First-principles data

When a complex of substitutional nitrogen on the oxygen site and substitutional strontium on the hafnium site in monoclinic HfO₂ (P2₁/c, No. 14) (charge +2, spin 1/2, on the O site with 3 Hf at a mean 2.08 Å, about C1 symmetry, nucleus: Hf with 7 O at 2.02 to 2.24 Å and 1 N at 2.56 Å, 2.56 Å from the atom with the most spin) is calculated with r2SCAN on HSE06 geometries (remark: the isotropic part lacks core polarization), the ¹⁷⁷Hf isotropic hyperfine parameter a_iso is 14.1 MHz and the ¹⁷⁷Hf anisotropic hyperfine parameter b (A∥ = a + 2b) is 0.90 MHz.